## m-HfO2 (110) slab in vacuum (P21/c, 8 cation layers), with 1 HCl taken up on each face per 38 Å² cell
r2SCAN+rVV10 results
remark: not checked against measurements
cation layer 1–2 spacing (surface layer = 1, avg. of both sides): 1.383 Å
cation layer 2–3 spacing (surface layer = 1, avg. of both sides): 2.173 Å
cation layer 3–4 spacing (surface layer = 1, avg. of both sides): 1.474 Å
cation layer 4–5 spacing (surface layer = 1, avg. of both sides): 2.129 Å

## m-ZrO2 (101) slab in vacuum (P21/c, 8 cation layers), bare
r2SCAN+rVV10 results
remark: not checked against measurements
cation layer 1–2 spacing (surface layer = 1, avg. of both sides): 1.245 Å
cation layer 2–3 spacing (surface layer = 1, avg. of both sides): 1.984 Å
cation layer 3–4 spacing (surface layer = 1, avg. of both sides): 1.623 Å
cation layer 4–5 spacing (surface layer = 1, avg. of both sides): 1.750 Å

## freestanding (100)-oriented antipolar Pbca Hf0.5Zr0.5O2 thin film with a thickness of 6 cation layers, indexed on a 10.0 × 5.2 × 5.1 Å cell, Hf and Zr in alternate planes, with 2 H2O taken up on each face per 27 Å² cell
r2SCAN+rVV10 results
remark: not checked against measurements
cation layer 1–2 spacing (surface layer = 1, avg. of both sides): 2.311 Å
cation layer 2–3 spacing (surface layer = 1, avg. of both sides): 2.697 Å
cation layer 3–4 spacing (surface layer = 1, avg. of both sides): 2.315 Å